Simulation summary

crystal; space group; theory; result
strontium iron lead oxide (Sr3Fe2PbO9); P-3m1; HSE12s; computed band gap 0.00 eV
cesium fluoride (CsF2); I4/mmm; MS1; computed band gap 0.00 eV
barium hafnium tin oxide (Ba4HfSnO8); Cmmm; PET-MAD-S 1.6 (machine-learned potential); "average κL at 300 K 4.886 W m⁻¹ K⁻¹; direction-averaged lattice contribution to the thermal conductivity at 300 K with every element isotopically pure 4.904 W m⁻¹ K⁻¹"
PtPbS; Pca21; DFT (PBEsol); lowest zone-center optical phonon frequency (negative if imaginary) 64.60 cm^-1